Br5 Cs1 Mo2 O1 [P4/mmm] by r²SCAN+U+rVV10 → maximum on-site magnetic moment 1.34 Bohr magnetons, J$_{s}$ 0.00 T
Co7 Ti1 [Fm-3m] by r²SCAN → maximum on-site magnetic moment 2.05 Bohr magnetons, J$_{s}$ 1.36 T, abs(P(E$_{F}$)) 71 %, E(lowest non-FM order) − E(FM) 123 meV per magnetic atom
Ir1 Nd1 Si3 [I4mm] by PBE → atomic volume 17.9 A^3/atom
Br1 Mo1 S1 [F-43m] by r²SCAN+rVV10 → density 5.60 g/cm³, energy relative to competing phases -44 meV atom⁻¹, E$_{coh}$ per atom 4.45 eV per atom